First-principles data

At the r2SCAN+rVV10 level, a full inhibitor layer of butylamine (bound by BuNH2 + OH* → C4H10N* + H2O) on a-SiO2 slab with 4.1 surface OH per nm² (surface cell area 1.45 nm², 3.4 molecules nm⁻²) (remark: one patch of a glass that a learned potential made; the full layer is unfavourable at 200 °C and 100 Pa; the slab has a lower form; this layer may not form) shows a vacuum-aligned highest occupied level of the slab of -5.47 eV and an E_LUMO of the slab relative to E_vac of -0.97 eV.
According to r2SCAN+rVV10, the reaction GeH3(g) + H* → GeH4(g) (abstraction by a radical) at a surface Si atom on H-terminated Si(001)-(2×1) (computational cell spanning 2.36 nm^2) (remark: its k-points omit Γ, so the gap may be too wide) has a highest occupied orbital energy E_HOMO of the unreacted slab (vacuum level at zero) of -5.38 eV, an E_LUMO of the slab vs. vacuum (before the step) of -3.40 eV and a slab HOMO energy vs. vacuum after reaction (any gas-phase product removed) of -5.12 eV.